Simulation summary

Formula  Case  Theory  Remark  Result
dehydrated a-SiO₂ (strained, exposed Si sites, 1.4 free OH nm⁻²)  surface O atom (bonded to Si, and to C of the adsorbate; 1.8 Å below the adsorbate-free surface's top heavy atom) beside reacted C2H4 (inserted into a surface Si-O bond), coverage 0.69 per nm²  r²SCAN ΔSCF on r²SCAN+rVV10 geometries  its lab check passed, but had no case like this; one small patch, and a learned potential made the glass; the surface is metastable, as it has a lower form; other products may be lower  core-level O 1s binding energy (from the vacuum level of the adsorbate-free surface, calibrated to one measured line) 537.98 eV; core-level O 1s binding-energy shift (relative to the substrate's own line) -0.18 eV; initial-state part of the O 1s shift (relative to the substrate's own line) -0.05 eV; final-state (screening) part of the O 1s shift (relative to the substrate's own line) -0.13 eV
gas-phase oxidative addition Ru(PhEt) + CH3OH → RuH(CH3O)(PhEt)  PhEt: ethylbenzene  ωB97M-V//ωB97X-D3(BJ) (ωB97X-V for some structures)  this method missed its lab check on transition metals' reaction enthalpies  reaction enthalpy at 298 K -150.3 kJ/mol; Gibbs energy of reaction at 100 °C and 1 bar -83.3 kJ/mol; Gibbs energy of reaction at 200 °C and 1 bar -64.6 kJ/mol; Gibbs energy of reaction at 300 °C and 1 bar -46.0 kJ/mol; Gibbs energy of reaction at 400 °C and 1 bar -27.4 kJ/mol